Computed values

Within r²SCAN, the (001) TaInSi surface (P4/nmm) is found to have a work function φ of 3.5 eV.

Within r²SCAN, TiTa(PO4)3 (R-3) is found to have an E_f of -2.8 eV atom⁻¹.

Within r²SCAN, the (10-10) Na2GeO3 surface (P31) is found to have a specific surface energy of 0.6 J m⁻².

Within r²SCAN+rVV10, without spin-orbit coupling, at 300 K, SrMgS2 (R-3m) is found to have a conduction-band density of states effective mass of 1.08 m_0 and a hole DOS mass of 0.72 m_0.

Within r²SCAN, ZrTa8S (P4/nmm) is found to have a bulk modulus of 119 GPa.

Li4Ca3Ge2N6 (C2/m) was studied in r²SCAN, where its volume per atom equals 12 Å³/atom.

Within r²SCAN, Ba2Gd2Co6Si6I (I4/mmm) is found to have an average surface energy of the equilibrium crystal shape of 0.44 J m⁻², a fractional area of the dominant set of symmetry-equivalent faces on the Wulff polyhedron of 79 %, an ECS flatness of 7.43, an elongation of the Wulff polyhedron of 1, an ECS sphericity of 0.52 and a 5 nm particle formation energy of -0.626 eV atom⁻¹.

Na3TaTe4 (Pmn21) was studied in r²SCAN+rVV10, where its bulk modulus equals 16 GPa.

Within r²SCAN, HoVO4 (I41/a) is found to have an E_f of -3.3 eV atom⁻¹.

Within r²SCAN, Ti5N6 (Cmme) is found to have a magnetic moment per atom of 0.0 Bohr magnetons per atom.

Within r²SCAN, Sc6V7W2N5 (P4/nmm) is found to have a theoretical density of 6.72 g/cm^3, a decomposition energy (negative if stable) of 53 meV atom⁻¹, an E_coh per atom of 5.90 eV atom⁻¹ and a DOS at the Fermi level of 0.57 per eV per atom.

Bi2OF4 (Cmcm) was studied in r²SCAN+rVV10, where its theoretical density equals 8.24 g/cm^3, its decomposition energy (negative if stable) equals 138 meV atom⁻¹ and its E_coh per atom equals 3.90 eV atom⁻¹.